barium strontium lead oxide BaSrPb2O6 (space group P4mm, tetragonal); r2SCAN+rVV10; heat of formation -1.96 eV per atom